Calculated properties

Compound, Case, Theory, Remark, ¹⁷O NMR quadrupolar coupling parameter C_Q [MHz]
amorphous InGaZnO4 with a low mass density of 5.53 g cm⁻³, "O atom (bonded to 3 In and 1 Ga; 3.15 Å from the defect) at interstitial H (charge +1; as a hydroxyl; nearest metals In at 2.7 Å, In at 2.7 Å, Ga at 2.9 Å, In at 3.6 Å and Ga at 4.0 Å)", HSE06 on r2SCAN geometries, such values missed their lab check; a learned potential made the glass, 2.94
amorphous indium gallium oxide with an atomic In:Ga ratio of 1:1, "O atom (bonded to 3 In and 1 Ga at 1.82 to 2.39 Å), quenched sample no. 2, free of defects", HSE06 on r2SCAN geometries, "such values missed their lab check; a learned potential made the glass; the sign means little, as η is near 1", -1.60